DFT results

Task: estimate the PBE0-1/3+SOC result for Pt4Ti2HfSb4 in I-42m, #121.
Answer: calculated band gap 2.42 eV

Q: What does DD-r2SCANH give for O in Cmcm, #63 (at a pressure of 1.5 GPa)?
A: The calculated band gap is 2.10 eV.

Q: What does PBEsol+DMFT give for RuSrBa2S6 in R-3, #148 (remark: not the ground state)?
A: The calculated band gap is 0.00 eV.

Task: estimate the TASK result for rocksalt GaN.
Answer: calculated band gap 1.82 eV
As measured, GaN (hexagonal, P63mc) has a band gap of 3.44 eV (298 K).

Task: estimate the hybrid DFT (HSE06) result for SnGeSSe in R3m, #160 (at a pressure of 1 GPa).
Answer: calculated band gap 0.44 eV

Task: estimate the DSH result for Ga2SeSTe in Cc, #9.
Answer: calculated band gap 3.23 eV

Q: What does hybrid DFT (HSE06) give for In2GaBP4 in Pmm2 (on the lattice of In2GaBAs4)?
A: The calculated band gap is 0.99 eV.

Task: estimate the B1WC result for SrSeO4 in I4_1/a, #88 (biaxial ε∥ = -1.5%, (001) plane).
Answer: calculated band gap 5.56 eV

Q: What does hybrid DFT (HSE06) give for SnCdCa2N in P4/mmm, #123?
A: The calculated band gap is 0.00 eV.

Task: estimate the hybrid DFT (HSE06) result for HgCdSTe in Cm, #8 (strained +3.6% in shear between [010] and [001]).
Answer: calculated band gap 0.63 eV

Task: estimate the B3PW91 result for montroydite (HgO).
Answer: calculated band gap 2.75 eV
Experiment gives it a band gap of 2.19 eV (photoconductivity).

Task: estimate the hybrid DFT (HSE06) result for Ga4Ba2Te3Se5 in Pm, #6.
Answer: calculated band gap 2.11 eV